{"formula": "diamond cubic elemental silicon", "sg": "Fd-3m", "case": "substitutional sulfur (S_Si), q = +1, 1 unpaired spin, defect density 1e20 cm⁻³, without phonon-carrier scattering", "xc": "HSE06 (partly with r2SCAN force constants) + T-matrix and Boltzmann transport", "remark": "the same calculation in r2SCAN missed its lab check on dopants that give free carriers; leaves out scattering by the defect's spin or reorientation; from a small supercell, whose images affect the defect strongly", "mean defect-induced phonon scattering rate at 1 THz [ns⁻¹]": 1.3, "mean defect-induced phonon scattering rate at 1.5 THz [ns⁻¹]": 10, "mean defect-induced phonon scattering rate at 2 THz [ns⁻¹]": 78, "mean defect-induced phonon scattering rate at 3 THz [ns⁻¹]": 190, "mean defect-induced phonon scattering rate at 4 THz [ns⁻¹]": 100, "mean defect-induced phonon scattering rate at 6 THz [ns⁻¹]": 110}
{"formula": "cubic gallium(III) phosphide", "case": "carbon atom occupying a phosphorus lattice site (C_P), 1×10²⁰ cm⁻³ of defects in the -1 charge state, neglecting phonon-carrier scattering", "xc": "r2SCAN + T-matrix and Boltzmann transport", "remark": "this method missed its lab check on dopants that give free carriers; the defect's scattering is probably a little low", "mean defect-induced phonon scattering rate at 0.5 THz [ns⁻¹]": 0.0014, "mean defect-induced phonon scattering rate at 1 THz [ns⁻¹]": 0.031, "mean defect-induced phonon scattering rate at 1.5 THz [ns⁻¹]": 0.23, "mean defect-induced phonon scattering rate at 2 THz [ns⁻¹]": 1.3, "mean defect-induced phonon scattering rate at 3 THz [ns⁻¹]": 21}
{"formula": "zincblende boron monophosphide", "sg": "F-43m", "case": "antimony atom occupying a boron lattice site (Sb_B), q = +1, 1 unpaired spin, defect density 1e20 cm⁻³, without phonon-carrier scattering", "xc": "PBEsol (partly with r2SCAN force constants) + T-matrix and Boltzmann transport", "remark": "the same calculation in r2SCAN missed its lab check on dopants that give free carriers; leaves out scattering by the defect's spin or reorientation; from a small supercell, whose images affect the defect strongly", "mean defect-induced phonon scattering rate at 1.5 THz [ns⁻¹]": 1.2, "mean defect-induced phonon scattering rate at 2 THz [ns⁻¹]": 9.1, "mean defect-induced phonon scattering rate at 3 THz [ns⁻¹]": 460, "mean defect-induced phonon scattering rate at 4 THz [ns⁻¹]": 40, "mean defect-induced phonon scattering rate at 6 THz [ns⁻¹]": 70, "mean defect-induced phonon scattering rate at 8 THz [ns⁻¹]": 110}
{"formula": "zincblende boron monoarsenide", "case": "molybdenum atom occupying a boron lattice site (Mo_B), 1 × 10^20 defects per cm^3, each with charge +1 and 2 unpaired electrons, no phonon scattering by free carriers", "xc": "r2SCAN + T-matrix and Boltzmann transport", "remark": "this method missed its lab check on dopants that give free carriers; leaves out scattering by the defect's spin or reorientation", "mean defect-induced phonon scattering rate at 1.5 THz [ns⁻¹]": 1.6, "mean defect-induced phonon scattering rate at 2 THz [ns⁻¹]": 11, "mean defect-induced phonon scattering rate at 3 THz [ns⁻¹]": 140, "mean defect-induced phonon scattering rate at 4 THz [ns⁻¹]": 100, "mean defect-induced phonon scattering rate at 6 THz [ns⁻¹]": 81, "mean defect-induced phonon scattering rate at 8 THz [ns⁻¹]": 50}
{"formula": "diamond-cubic germanium", "case": "iron interstitial defect (Fe_i), 1 × 10^20 defects per cm^3, each with charge +1 and 3 unpaired electrons, no phonon scattering by free carriers", "xc": "HSE06 (partly with r2SCAN force constants) + T-matrix and Boltzmann transport", "remark": "the same calculation in r2SCAN missed its lab check on dopants that give free carriers; leaves out scattering by the defect's spin or reorientation; rough, as its electronic state depends on the k-points; rough, as an atom is too loosely held to be harmonic", "mean defect-induced phonon scattering rate at 0.5 THz [ns⁻¹]": 0.055, "mean defect-induced phonon scattering rate at 1 THz [ns⁻¹]": 3.5, "mean defect-induced phonon scattering rate at 1.5 THz [ns⁻¹]": 85, "mean defect-induced phonon scattering rate at 2 THz [ns⁻¹]": 39, "mean defect-induced phonon scattering rate at 3 THz [ns⁻¹]": 41, "mean defect-induced phonon scattering rate at 4 THz [ns⁻¹]": 45}
{"formula": "zinc-blende InP", "sg": "F-43m", "case": "Sn on In's site, charge +1, no free-carrier scattering, 1e20 defects/cm³", "xc": "PBEsol (partly with r2SCAN force constants) + T-matrix and Boltzmann transport", "remark": "the same calculation in r2SCAN missed its lab check on dopants that give free carriers; the defect's scattering is probably a little low", "mean defect-induced phonon scattering rate at 0.5 THz [ns⁻¹]": 0.0045, "mean defect-induced phonon scattering rate at 1 THz [ns⁻¹]": 0.096, "mean defect-induced phonon scattering rate at 1.5 THz [ns⁻¹]": 2.3, "mean defect-induced phonon scattering rate at 2 THz [ns⁻¹]": 18, "mean defect-induced phonon scattering rate at 3 THz [ns⁻¹]": 6.7}
{"formula": "zincblende aluminium arsenide", "case": "iron atom occupying an aluminum lattice site (Fe_Al), neutral defect with 5 unpaired electrons, concentration 1 × 10²⁰ cm⁻³", "xc": "r2SCAN + T-matrix and Boltzmann transport", "remark": "this method missed its lab check; leaves out scattering by the defect's spin or reorientation", "mean defect-induced phonon scattering rate at 0.5 THz [ns⁻¹]": 0.011, "mean defect-induced phonon scattering rate at 1 THz [ns⁻¹]": 0.19, "mean defect-induced phonon scattering rate at 1.5 THz [ns⁻¹]": 1.2, "mean defect-induced phonon scattering rate at 2 THz [ns⁻¹]": 6.1, "mean defect-induced phonon scattering rate at 3 THz [ns⁻¹]": 38, "mean defect-induced phonon scattering rate at 4 THz [ns⁻¹]": 37}
{"formula": "monoclinic gallia", "case": "lanthanum atom occupying a gallium lattice site (La_Ga), octahedral Ga site, neutral charge state, defect concentration 1 × 10²⁰ cm⁻³", "xc": "PBEsol (partly with r2SCAN force constants) + T-matrix and Boltzmann transport", "remark": "the same calculation in r2SCAN missed its lab check; the longest shear waves are probably too slow", "mean defect-induced phonon scattering rate at 1 THz [ns⁻¹]": 6.8}
{"formula": "zincite (zinc(II) oxide)", "case": "arsenic atom occupying an oxygen lattice site (As_O), 1×10²⁰ cm⁻³ of defects in the -1 charge state, neglecting phonon-carrier scattering", "xc": "r2SCAN + T-matrix and Boltzmann transport", "remark": "this method missed its lab check on dopants that give free carriers; the defect's scattering is probably a little low", "mean defect-induced phonon scattering rate at 1.5 THz [ns⁻¹]": 20, "mean defect-induced phonon scattering rate at 2 THz [ns⁻¹]": 140, "mean defect-induced phonon scattering rate at 3 THz [ns⁻¹]": 59, "mean defect-induced phonon scattering rate at 4 THz [ns⁻¹]": 66}
{"formula": "zincblende Ge0.5Si0.5", "case": "nitrogen atom occupying a germanium lattice site (N_Ge), ordered structure, neutral defect with 1 unpaired electron, N relaxed off-site, defect concentration 1×10²⁰ cm⁻³", "xc": "PBEsol (partly with r2SCAN force constants) + T-matrix and Boltzmann transport", "remark": "the same calculation in r2SCAN missed its lab check; leaves out scattering by the defect's spin or reorientation; from a small supercell, whose images affect the defect strongly; the real, disordered material conducts heat much less well", "mean defect-induced phonon scattering rate at 0.5 THz [ns⁻¹]": 0.055, "mean defect-induced phonon scattering rate at 1 THz [ns⁻¹]": 1.0, "mean defect-induced phonon scattering rate at 1.5 THz [ns⁻¹]": 7.2, "mean defect-induced phonon scattering rate at 2 THz [ns⁻¹]": 54, "mean defect-induced phonon scattering rate at 3 THz [ns⁻¹]": 95, "mean defect-induced phonon scattering rate at 4 THz [ns⁻¹]": 97}
{"formula": "4H-carborundum", "case": "bismuth atom occupying a carbon lattice site (Bi_C), 4H, hexagonal carbon site, +1 charge state, defect density 1e20 cm⁻³, electron-phonon scattering neglected", "xc": "r2SCAN + T-matrix and Boltzmann transport", "remark": "this method missed its lab check on dopants that give free carriers; the defect's scattering is probably a little low", "mean defect-induced phonon scattering rate at 2 THz [ns⁻¹]": 10, "mean defect-induced phonon scattering rate at 3 THz [ns⁻¹]": 940, "mean defect-induced phonon scattering rate at 4 THz [ns⁻¹]": 150, "mean defect-induced phonon scattering rate at 6 THz [ns⁻¹]": 51, "mean defect-induced phonon scattering rate at 8 THz [ns⁻¹]": 120, "mean defect-induced phonon scattering rate at 12 THz [ns⁻¹]": 120}
{"formula": "β-trisilicon tetranitride", "case": "gallium atom occupying a silicon lattice site (Ga_Si), 1×10²⁰ cm⁻³ of defects in the -1 charge state, neglecting phonon-carrier scattering", "xc": "PBEsol (partly with r2SCAN force constants) + T-matrix and Boltzmann transport", "remark": "the same calculation in r2SCAN missed its lab check on dopants that give free carriers; the defect's scattering is probably a little low; this method makes the pure crystal's conductivity far too high", "mean defect-induced phonon scattering rate at 2 THz [ns⁻¹]": 0.93, "mean defect-induced phonon scattering rate at 3 THz [ns⁻¹]": 12, "mean defect-induced phonon scattering rate at 4 THz [ns⁻¹]": 45, "mean defect-induced phonon scattering rate at 6 THz [ns⁻¹]": 170, "mean defect-induced phonon scattering rate at 8 THz [ns⁻¹]": 130, "mean defect-induced phonon scattering rate at 12 THz [ns⁻¹]": 98}
{"formula": "cubic carbon", "sg": "Fd-3m", "case": "substitutional yttrium (Y_C), neutral charge state, 1 unpaired electron, defect concentration 1 × 10²⁰ cm⁻³", "xc": "HSE06 (partly with r2SCAN force constants) + T-matrix and Boltzmann transport", "remark": "the same calculation in r2SCAN missed its lab check; leaves out scattering by the defect's spin or reorientation; from a small supercell, whose images affect the defect strongly; rough, as an atom is too loosely held to be harmonic", "mean defect-induced phonon scattering rate at 4 THz [ns⁻¹]": 130, "mean defect-induced phonon scattering rate at 6 THz [ns⁻¹]": 430, "mean defect-induced phonon scattering rate at 8 THz [ns⁻¹]": 60, "mean defect-induced phonon scattering rate at 12 THz [ns⁻¹]": 99, "mean defect-induced phonon scattering rate at 16 THz [ns⁻¹]": 180, "mean defect-induced phonon scattering rate at 24 THz [ns⁻¹]": 150}
{"formula": "cubic magnesia", "sg": "Fm-3m", "case": "fluorine interstitial defect (F_i), 1×10²⁰ cm⁻³ of defects in the -1 charge state, neglecting phonon-carrier scattering", "xc": "PBEsol (partly with r2SCAN force constants) + T-matrix and Boltzmann transport", "remark": "the same calculation in r2SCAN missed its lab check on dopants that give free carriers; the defect's scattering is probably a little low", "mean defect-induced phonon scattering rate at 2 THz [ns⁻¹]": 520, "mean defect-induced phonon scattering rate at 3 THz [ns⁻¹]": 560, "mean defect-induced phonon scattering rate at 4 THz [ns⁻¹]": 500, "mean defect-induced phonon scattering rate at 6 THz [ns⁻¹]": 280, "mean defect-induced phonon scattering rate at 8 THz [ns⁻¹]": 150, "mean defect-induced phonon scattering rate at 12 THz [ns⁻¹]": 220}
{"formula": "cubic aluminium antimonide", "case": "tin atom occupying an aluminum lattice site (Sn_Al), 1×10²⁰ cm⁻³ of defects in the +1 charge state, neglecting phonon-carrier scattering", "xc": "HSE06 (partly with r2SCAN force constants) + T-matrix and Boltzmann transport", "remark": "the same calculation in r2SCAN missed its lab check on dopants that give free carriers; the defect's scattering is probably a little low", "mean defect-induced phonon scattering rate at 0.5 THz [ns⁻¹]": 0.042, "mean defect-induced phonon scattering rate at 1 THz [ns⁻¹]": 1.2, "mean defect-induced phonon scattering rate at 1.5 THz [ns⁻¹]": 29, "mean defect-induced phonon scattering rate at 2 THz [ns⁻¹]": 49, "mean defect-induced phonon scattering rate at 3 THz [ns⁻¹]": 22}
{"formula": "tetragonal rutile stannic oxide", "case": "silicon atom occupying a tin lattice site (Si_Sn), neutral point defects, number density 1·10²⁰ cm⁻³", "xc": "HSE06 (partly with r2SCAN force constants) + T-matrix and Boltzmann transport", "remark": "the same calculation in r2SCAN missed its lab check", "mean defect-induced phonon scattering rate at 1.5 THz [ns⁻¹]": 0.88, "mean defect-induced phonon scattering rate at 2 THz [ns⁻¹]": 2.7, "mean defect-induced phonon scattering rate at 3 THz [ns⁻¹]": 15, "mean defect-induced phonon scattering rate at 4 THz [ns⁻¹]": 44, "mean defect-induced phonon scattering rate at 6 THz [ns⁻¹]": 92, "mean defect-induced phonon scattering rate at 8 THz [ns⁻¹]": 100}
{"formula": "wurtzite aluminium nitride", "case": "silicon atom occupying a nitrogen lattice site (Si_N), 1×10²⁰ cm⁻³ of defects in the -1 charge state, neglecting phonon-carrier scattering", "xc": "PBEsol (partly with r2SCAN force constants) + T-matrix and Boltzmann transport", "remark": "the same calculation in r2SCAN missed its lab check on dopants that give free carriers; the defect's scattering is probably a little low; the change in the bonds probably reaches beyond the atoms calculated", "mean defect-induced phonon scattering rate at 2 THz [ns⁻¹]": 1.7, "mean defect-induced phonon scattering rate at 3 THz [ns⁻¹]": 15, "mean defect-induced phonon scattering rate at 4 THz [ns⁻¹]": 150, "mean defect-induced phonon scattering rate at 6 THz [ns⁻¹]": 130, "mean defect-induced phonon scattering rate at 8 THz [ns⁻¹]": 150, "mean defect-induced phonon scattering rate at 12 THz [ns⁻¹]": 120}
{"formula": "wurtzite beryllia", "sg": "P63mc", "case": "antimony atom occupying a beryllium lattice site (Sb_Be), 1×10²⁰ cm⁻³ of defects in the +1 charge state, neglecting phonon-carrier scattering", "xc": "r2SCAN + T-matrix and Boltzmann transport", "remark": "this method missed its lab check on dopants that give free carriers; the defect's scattering is probably a little low", "mean defect-induced phonon scattering rate at 3 THz [ns⁻¹]": 340, "mean defect-induced phonon scattering rate at 4 THz [ns⁻¹]": 73, "mean defect-induced phonon scattering rate at 6 THz [ns⁻¹]": 75, "mean defect-induced phonon scattering rate at 8 THz [ns⁻¹]": 120, "mean defect-induced phonon scattering rate at 12 THz [ns⁻¹]": 170, "mean defect-induced phonon scattering rate at 16 THz [ns⁻¹]": 200}
{"formula": "rhombohedral IGZO", "sg": "R3m", "case": "beryllium atom occupying a gallium lattice site (Be_Ga), ordered model, q = -1, n_def = 1×10²⁰ cm⁻³, without phonon-carrier scattering", "xc": "r2SCAN + T-matrix and Boltzmann transport", "remark": "this method missed its lab check on dopants that give free carriers; the defect's scattering is probably a little low; the real, disordered material conducts heat much less well", "mean defect-induced phonon scattering rate at 0.5 THz [ns⁻¹]": 0.024, "mean defect-induced phonon scattering rate at 1 THz [ns⁻¹]": 0.32, "mean defect-induced phonon scattering rate at 1.5 THz [ns⁻¹]": 1.7, "mean defect-induced phonon scattering rate at 2 THz [ns⁻¹]": 6.0, "mean defect-induced phonon scattering rate at 3 THz [ns⁻¹]": 48, "mean defect-induced phonon scattering rate at 4 THz [ns⁻¹]": 73}
{"formula": "monoclinic hafnium dioxide", "case": "hydrogen interstitial defect (H_i), 1×10²⁰ cm⁻³ of defects in the -1 charge state, neglecting phonon-carrier scattering", "xc": "r2SCAN + T-matrix and Boltzmann transport", "remark": "this method missed its lab check on dopants that give free carriers; the defect's scattering is probably a little low; the host's anharmonic force constants fit less well than usual", "mean defect-induced phonon scattering rate at 1.5 THz [ns⁻¹]": 2.5, "mean defect-induced phonon scattering rate at 2 THz [ns⁻¹]": 14, "mean defect-induced phonon scattering rate at 3 THz [ns⁻¹]": 38, "mean defect-induced phonon scattering rate at 4 THz [ns⁻¹]": 42, "mean defect-induced phonon scattering rate at 6 THz [ns⁻¹]": 60, "mean defect-induced phonon scattering rate at 8 THz [ns⁻¹]": 88}
{"formula": "corundum (aluminium oxide)", "case": "copper atom occupying an aluminum lattice site (Cu_Al), defect charge -2, Cu in a relaxed off-site position, scattering by free carriers excluded, 1e20 defects per cm³", "xc": "HSE06 (partly with r2SCAN force constants) + T-matrix and Boltzmann transport", "remark": "the same calculation in r2SCAN missed its lab check on dopants that give free carriers; the defect's scattering is probably a little low", "mean defect-induced phonon scattering rate at 2 THz [ns⁻¹]": 1.7, "mean defect-induced phonon scattering rate at 3 THz [ns⁻¹]": 47, "mean defect-induced phonon scattering rate at 4 THz [ns⁻¹]": 110, "mean defect-induced phonon scattering rate at 6 THz [ns⁻¹]": 100, "mean defect-induced phonon scattering rate at 8 THz [ns⁻¹]": 140, "mean defect-induced phonon scattering rate at 12 THz [ns⁻¹]": 180}
{"formula": "zincblende aluminium phosphide", "case": "carbon atom occupying an aluminum lattice site (C_Al), 1×10²⁰ cm⁻³ of defects in the +1 charge state, neglecting phonon-carrier scattering", "xc": "HSE06 (partly with r2SCAN force constants) + T-matrix and Boltzmann transport", "remark": "the same calculation in r2SCAN missed its lab check on dopants that give free carriers; the defect's scattering is probably a little low", "mean defect-induced phonon scattering rate at 1 THz [ns⁻¹]": 0.065, "mean defect-induced phonon scattering rate at 1.5 THz [ns⁻¹]": 0.40, "mean defect-induced phonon scattering rate at 2 THz [ns⁻¹]": 1.7, "mean defect-induced phonon scattering rate at 3 THz [ns⁻¹]": 17, "mean defect-induced phonon scattering rate at 4 THz [ns⁻¹]": 73, "mean defect-induced phonon scattering rate at 6 THz [ns⁻¹]": 130}
{"formula": "GaAs", "case": "Br atom occupying an As lattice site, N_defect = 1e20 cm^-3, charge state +2, free-carrier scattering omitted", "xc": "r2SCAN + T-matrix and Boltzmann transport", "remark": "this method missed its lab check on dopants that give free carriers; the defect's scattering is probably a little low", "mean defect-induced phonon scattering rate at 0.5 THz [ns⁻¹]": 0.053, "mean defect-induced phonon scattering rate at 1 THz [ns⁻¹]": 1.1, "mean defect-induced phonon scattering rate at 1.5 THz [ns⁻¹]": 9.4, "mean defect-induced phonon scattering rate at 2 THz [ns⁻¹]": 38, "mean defect-induced phonon scattering rate at 3 THz [ns⁻¹]": 61, "mean defect-induced phonon scattering rate at 4 THz [ns⁻¹]": 91}
{"formula": "bixbyite In2O3", "sg": "Ia-3", "case": "Ti on In's site, C2-symmetric In site, charge +1, no free-carrier scattering, 1e20 defects/cm³", "xc": "HSE06 (partly with r2SCAN force constants) + T-matrix and Boltzmann transport", "remark": "the same calculation in r2SCAN missed its lab check on dopants that give free carriers; the defect's scattering is probably a little low", "mean defect-induced phonon scattering rate at 0.5 THz [ns⁻¹]": 0.013, "mean defect-induced phonon scattering rate at 1 THz [ns⁻¹]": 0.21, "mean defect-induced phonon scattering rate at 1.5 THz [ns⁻¹]": 1.1, "mean defect-induced phonon scattering rate at 2 THz [ns⁻¹]": 3.5, "mean defect-induced phonon scattering rate at 3 THz [ns⁻¹]": 26, "mean defect-induced phonon scattering rate at 4 THz [ns⁻¹]": 46}